Computed values

gaseous Sb(vinyl)3, name: trivinylantimony | G0W0@ωB97X-D3(BJ)//ωB97X-D3(BJ) (remark: not checked against measurements) | ionization energy of occupied level 14, counted from the highest, degenerate levels grouped 24.3 eV
hexagonal ZnS (P6_3mc), mode I cleavage on (0001), wurtzite, cleaved between planes 2.34 Å apart, Zn-terminated on one face and S-terminated on the other | r²SCAN+rVV10 on r²SCAN geometries (remark: not checked against measurements; may depend on the slab's thickness) | ideal work of separation to form two surfaces relaxed with (1×1) periodicity 3.43 J/m2 | unrelaxed cleavage energy (total for both faces) 3.55 J/m2
aqueous cleavage of the Sn-O bond of Sn(OH)3-OZn(OH)(H2O)2 (a cluster model of an oxide of In, Ga, Zn or Sn, such as IGZO or ITO) by HF with H3O⁺, route starting with metal binding of the new group, in 1 M pre-associated etchant with 3 extra explicit solvent waters | r²SCAN-D4/SMD//B3LYP-D4 (remark: this method missed its lab check; the metal has fewer neighbors than in many solids, so may react far more easily than its film; the metal may hold too few waters; ωB97M-V's barriers on metals are below measured ones; forms with a further bridge, which can be much lower, were left out) | largest free energy barrier at 25 °C measured from the reactants or any preceding minimum 36.5 kJ mol⁻¹ | common logarithm of the transition-state theory (TST) rate per bond per second with 1 molar pre-associated etchant at 25 °C 6.4
OH-terminated α-cristobalite SiO2(101) bearing 4.9 single Si–OH groups per square nanometer, C atom (in C4H12NO3Si; bonded to 3 H and C; one of 2 alike) of the adsorbed product of the step O-SiH2(NEt2)* + O3 → O-SiH(NEt2)(OOOH)* (earlier: SiH2(NEt2)2 binds at O-H and loses NEt2 as HNEt2), surface coverage 0.61 nm⁻² | PBEsol ΔSCF on r²SCAN+rVV10 geometries (remark: its lab check passed, but had no case like this; the product may have lower forms) | EB(C 1s) (adsorbate-free surface E_vac = 0, calibrated to one experimental line) 290.21 eV
gaseous SbCl3(py), name: trichloro(pyridine)antimony | ωB97X-D3(BJ) | E_ZPE 2.580 eV
the reaction Ru(dmbd)(CO)3* → Ru(CH3C(CH)C(CH2)CH3)(CO)3* + H* on Ru(0001) precovered with 3.8 CO per nm², 1.59 nm² cell, dmbd: 2,3-dimethylbutadiene | harmonic transition-state theory on r²SCAN+rVV10//rev-vdW-DF2 (remark: the same calculation in rev-vdW-DF2 missed its lab check on clean surfaces' barriers; a ligand is bound by another atom than usual; an adsorbed state may be short-lived; may be too fast, as any rise to the separated fragments isn't counted) | log10 kf(200 °C) in s⁻¹ 10.6 | log10 kf(300 °C) in s⁻¹ 11.1 | log10 kf(400 °C) in s⁻¹ 11.4
0.5 ML O(3-fold hollow)/W(110)-(2×1), surface W atom (bonded to O and 10 W, and to C of the adsorbate; 1.1 Å below the adsorbate-free surface's top heavy atom; one of 2 alike) beside the adsorbed product of the step AlMe3 → AlMe2* + Me*, surface coverage 0.88 nm⁻² | r²SCAN on r²SCAN+rVV10 geometries (remark: the product may have lower forms) | net Bader charge of the tungsten atom in the ground state 0.59 e | net Bader charge of the core-ionized tungsten atom, core-hole charge included 0.02 e | highest minus lowest initial-state W 4f7/2 core-level shift (CLS) among like atoms 0.06 eV
cubic Sc2O3 (Ia-3), Cl_i, most stable configuration on the diffusion path | hybrid DFT (HSE06) (remark: a rival form or path lies close; not checked against measurements) | lowest eigenvalue of the elastic dipole tensor in charge state +1, with the Fermi level at the VBM (positive for lattice expansion) 14.0 eV | second-largest principal value of the elastic dipole tensor Pij at q = +1 with the Fermi level at the valence band edge (positive sign for expansion) 21.5 eV | maximum principal elastic dipole, charge +1, EF − E_VBM = 0 (positive for expansion) 31.8 eV
clean Mo(110) surface, surface Mo atom (bonded to 10 Mo, and to Cl and Ge of the adsorbate; 0.1 Å above the adsorbate-free surface's top heavy atom; one of 3 alike) beside reacted GeCl4 (split into Ge (on Mo) and 4 × Cl (on Mo)), surface coverage 0.89 nm⁻² | PBEsol ΔSCF on r²SCAN+rVV10 geometries (remark: its lab check passed, but had no case like this; other products may be lower) | Mo 3d5/2 core-level binding energy relative to EF (calibrated against one experimental peak) 227.84 eV | binding energy offset of the molybdenum 3d5/2 photoemission peak from the substrate's own peak -0.06 eV
amorphous In-Ga-Zn-O (In:Ga:Zn = 10:1:1), In atom (bonded to 5 O; 2.64 Å from the defect) at interstitial H (charge +1; as a hydroxyl; nearest metals In at 2.6 Å, Ga at 2.7 Å, In at 2.7 Å, In at 3.3 Å and In at 3.4 Å) | LAK on r²SCAN geometries (remark: such values missed their lab check, which had only other elements; a learned potential made the glass; includes a lasting rearrangement of the glass; the sign means little, as η is near 1) | ¹¹⁵In NMR quadrupolar coupling parameter C_Q 200 MHz
(110)-oriented silicon in which every top surface atom carries one F atom, etch step (*Si)(*SiF)2SiF + H2O(g) → (*Si)(*SiF)2Si(OH) + HF(g) (H2O replacing F), cell area 1.25 nm² | RPBE//r²SCAN+rVV10 (remark: not checked against measurements) | energy of adsorption before reaction (negative = favourable) 0.02 eV | net energy change from isolated reactants to isolated products 0.30 eV | reaction energy ΔEr (free reactants to adsorbed products, desorption excluded) 1.09 eV
diamond (Fd-3m) with Ge on 0.781% of the C sites (1.4×10²¹ cm⁻³), periodic array of neutral dopants, at the undoped r2SCAN lattice, no spin-orbit coupling | LAK on r²SCAN geometries (remark: the same calculation in HSE06 missed its lab check) | calculated dopant-induced band-gap change ΔEg between host-derived band edges -0.148 eV
β-Si3N4(0001) with 6.0 NH2 and 6.0 NH per nm², reaction N-H* + N-AlMe(OiPr)* → (N)2Al(OiPr)* + CH4 (later ligand exchange; following N-H* + AlMe2(OiPr) → N-AlMe(OiPr)* + CH4; the grafted Al is bonded to one N and two NH2 of the surface), 1.50 nm² cell | r²SCAN+rVV10 (remark: this method missed its lab check on barriers; a higher saddle may lie on the way; other bonds change too) | reaction barrier 1.02 eV | reverse barrier from the adsorbed products 1.16 eV
AlN, Si_Al–Va_N complex, total spin moment of 1 μB in the +1 charge state and 0 μB in the 0 charge state | DD-r²SCAN + one-dimensional multiphonon theory with HSE06 coupling (remark: other routes probably dominate; depends on where the coupling is taken; such values missed their lab check badly, and real capture can be far faster) | electron trapping cross-section at room temperature, direct multiphonon mechanism, trap charge +1 before capture 1.1e-20 cm²
Sc–N bond cleavage in ScF2(H2O)-NHSc(OH)2(H2O) (a cluster model of ScN) by HF in aqueous solution, plus 3 explicit H2O, etchant conc. 1 M, route beginning with attachment of the incoming group to the metal | PBE0-D3(BJ)/SMD//B3LYP-D4 (remark: this method missed its lab check; the metal has fewer neighbors than in many solids, so may react far more easily than its film; the metal may hold too few waters; ωB97M-V's barriers on metals are below measured ones; forms with a further bridge, which can be much lower, were left out) | largest free energy barrier at 25 °C measured from the reactants or any preceding minimum 44.0 kJ mol⁻¹ | log₁₀(k_TST/s⁻¹) per bond (25 °C, [etchant] = 1 M) 5.1
fluorinated α-Al2O3(0001), with 10.2 F per nm², ligand transfer F* + GeCl4 → Cl* + GeFCl3, which hands Cl to a top Al atom (originally bonded to 2 O and 2 F), 1.37 nm² cell | HSE06-D3(BJ)//r²SCAN+rVV10 (remark: r2SCAN+rVV10 missed its lab check on barriers; the starting site has a lower form) | activation energy Ea, referenced to the adsorbed state 0.45 eV | TS energy relative to separated reactants -0.03 eV | reverse barrier from the adsorbed products 0.39 eV
monoclinic HfO2, S_O–W_Hf complex, charge 0, spin 1, on the O site with 3 Hf at a mean 2.08 Å, about C1 symmetry, nucleus: Hf with 7 O at 2.04 to 2.26 Å, 3.35 Å from the atom with the most spin | r²SCAN on HSE06 geometries (remark: hardly checked against measurements for such a metal; the isotropic part lacks core polarization) | ¹⁷⁷Hf isotropic hyperfine parameter a_iso 5.15 MHz | dipolar ¹⁷⁷Hf hyperfine coupling constant T (A∥ = a_iso + 2T) 0.21 MHz
polar orthorhombic (Pca21) HfO2 with Y on 6.25% of the cation sites and compensating vacancies on 1.56% of the O sites, clamped to the polar phase's (001) plane at +2% biaxial strain, in its own lowest orientation, one quasi-random Hf30Y2O63 cell | DFT (r2SCAN) (remark: not checked against measurements) | shortest cell edge in the pseudocubic setting 4.994 Å | intermediate axis length of the pseudocubic unit cell 5.147 Å | max(apc, bpc, cpc) 5.366 Å
protonolysis reaction ScBr2I(g) + HI(g) → ScBrI2(g) + HBr(g) | CCSD(T)//ωB97X-D3(BJ) (remark: the same calculation in ωB97M-V missed its lab check on transition metals' reaction enthalpies) | ΔH of reaction at 298 K 11.0 kJ mol⁻¹
V_In near the Al2O3/In-terminated InP(001) interface, 3.5 Å into the InP from interface 1, the upper cation-terminated (001) face of InP against Al2O3, at a site bonded to 4 P, Fermi level at the VBM of InP, against tetragonal In | hybrid DFT (HSE06) (remark: one site in one model; the defect moves or rebonds away from this site; a hybrid's energy for a metal is a doubtful reference; not checked against measurements) | formation energy of the defect with charge q = +1 1.16 eV | formation energy of the defect with charge q = 0 2.52 eV
the aqueous cleavage of the Si-N bond of Si(NH2)3-NH2 (a cluster model of silicon nitride) by HF2⁻, no further explicit waters, etchant at 1 mol/L, an alternative to the lowest path found, associative path | r²SCAN-D4/SMD//B3LYP-D4 (remark: this method missed its lab check; with so few waters the barrier may be far off; ωB97M-V's Si-N barriers are far below those from measured etch rates) | largest free energy barrier at 25 °C measured from the reactants or any preceding minimum 67.7 kJ mol⁻¹
lone Co adatom on the Mg-alloyed Al(111) surface, with Mg in 25% of top-layer sites | transition-state theory on r²SCAN+rVV10 (remark: not checked against measurements; the adatom is metastable, as it's lower once it enters or rearranges the surface; functionals disagree on its spin; the added element's arrangement is assumed; the prefactor is assumed, and may be tenfold off) | adatom-surface atom exchange rate per path at 25 °C 1.3e+07 s⁻¹ | adatom-surface atom exchange rate per path at 100 °C 1.7e+08 s⁻¹ | adatom-surface atom exchange rate per path at 250 °C 3.2e+09 s⁻¹ | adatom-surface atom exchange rate per path at 400 °C 1.6e+10 s⁻¹
cubic BN (F-43m), Fe_B at the (111) intrinsic stacking fault, net charge 0 e | PBEsol on r²SCAN geometries (remark: not checked against measurements; the reference site may not be converged; the guest's magnetic state differs between sites; this method finds another magnetic state) | segregation energy at the site closest to the fault plane (negative = bound) -0.452 eV | segregation energy to the near-fault site favored by r2SCAN, though not by this method, with negative values indicating binding -0.130 eV
Si–O bond scission in Si(OH)2F-OSi(OH)3, a molecular model of SiO2, via acidic hydrolysis with H3O⁺ in water, no added explicit water, 1 mol L⁻¹ etchant, associative reaction path | LC-ωPBE-D3(BJ)/SMD//B3LYP-D4 (remark: this method missed its lab check; the change with temperature is unreliable; with so few waters the barrier may be far off) | log₁₀(k_TST/s⁻¹) per bond (80 °C, [etchant] = 1 M) -1.5 | log₁₀(k_TST/s⁻¹) per bond (160 °C, [etchant] = 1 M) 0.2
amorphous indium-gallium oxide (3:1 In:Ga), O atom (bonded to 3 In and 1 Ga; 3.61 Å from the defect) at an O vacancy (charge +2; the missing O was bonded to 2 In and 2 Ga; nearest metals Ga at 2.3 Å, In at 2.3 Å, Ga at 2.4 Å, In at 2.6 Å and Ga at 3.4 Å) | LAK on r²SCAN geometries (remark: such values missed their lab check; a learned potential made the glass; includes a lasting rearrangement of the glass) | ¹⁷O quadrupolar coupling constant C_Q -2.54 MHz
the gas-phase addition WOF4 + BCl3 → W(BCl2O)ClF4 | ωB97X-D3(BJ) | Hirshfeld charge q_W in reactant 1 1.01 e | length of the reacting B–Cl bond in the second reactant 1.74 Å | MBO of the reacting B–Cl bond in reactant 2 1.33 | Hirshfeld charge on B in the second reactant 0.16 e
amorphous InGaZnO4 with a surface OH density of 6.9 nm⁻², O atom (in a molecule with no bond to the surface; bonded to H and O; donating an H bond to O; one of 2 alike) of intact adsorbed H2O2, surface coverage 0.86 nm⁻² | HSE06 ΔSCF on r²SCAN+rVV10 geometries (remark: not checked against measurements; one small patch, and a learned potential made the glass; the surface is metastable, as it has a lower form; less sure, as electrons probably drifted into a level that the hole pulls down) | O 1s core-level shift with respect to O bound to H and another O in gaseous H2O2 -2.81 eV
clean Rh(111) surface, band of the C-H stretch of CH3 bonded to N (the lower in wavenumber of 2 such; 2 modes per cell) at the reacting site after the step SiMe3(NMe2) → SiMe3* + NMe2*, 1.0 nm² surface cell | r²SCAN+rVV10 (remark: the product may have lower forms) | average length of the stretching bonds 1.107 Å | k∥ (Cartesian, interatomic, along the bond) 25.5 eV/Å²
clean InSb(110) surface, neutral C atom on Sb's site, 1.80 nm² supercell | HSE06-D3(BJ)//r²SCAN+rVV10 (remark: r2SCAN+rVV10 missed its lab check; its electronic state is in doubt) | segregation energy from the sixth atomic layer to the top atomic layer, negative if favourable -0.09 eV | segregation energy from the 6th to the 2nd atomic layer, negative if favorable -0.19 eV | E_seg(6→3), negative = favourable 0.08 eV | ΔE_seg (L6 → L4), <0 favourable -0.05 eV
tetragonal Pt2Si (I4/mmm), free-standing (101) slab, 1.32 nm thick,, 12-atomic-layer slab, both surfaces Pt-terminated, unrelaxed spacing of 0.82 Å to the subsurface Si layer, T = 300 K, transport along [010] | DFT (r2SCAN) (remark: not checked against measurements) | width-normalized ballistic conductance 6.96 G₀/nm | G_ballistic/A 0.410 ×10¹⁵ S/m² | Sharvin conductance per unit area relative to the bulk value 0.824 | σ/σ_bulk (same constant τ) 0.618
3C-SiC, Ni_Si, 3C polytype, charge 0, spin 1, about Cs symmetry, nucleus: C with 3 Si at 1.86 to 1.87 Å and 1 Ni at 1.96 Å, 1.96 Å from the atom with the most spin, mean of 2 alike | DD-PBE0 on HSE06 geometries | ¹³C Fermi contact term a 24.5 MHz | dipolar part of the ¹³C hyperfine interaction, (A∥ − A_iso)/2 10.4 MHz | net spin within the atom's Voronoi cell 0.230 electrons
the reaction SiH3CH3* → CH3* + SiH3* on Co/Si-terminated CoSi(100) precovered with 8.5 Cl per nm², 1.17 nm² cell | harmonic transition-state theory on optB88-vdW//rev-vdW-DF2 (remark: the same calculation in rev-vdW-DF2 missed its lab check on clean surfaces' barriers; the surface itself rearranges; the saddle has no imaginary mode on a rigid slab; the layer rearranges into a higher form than its reference, and a lower one may exist) | log10 kf(200 °C) in s⁻¹ -25.4 | log10 kf(300 °C) in s⁻¹ -19.4 | log10 kf(400 °C) in s⁻¹ -15.2 | 300 °C reverse rate constant per site at unit coverages, log10(k/s⁻¹) -1.9